Q: What does ωB97X-D3(BJ) give for vapor-phase NH3 addition to RuO4 producing RuO2(NH2O)(OH)?
A: The Hirshfeld charge of Ru in the first reactant is 1.07 e, the d(H–N) of the reacting bond in the second reactant is 1.01 Å and the Mayer bond index for the H-N bond that reacts in the second reactant is 1.00.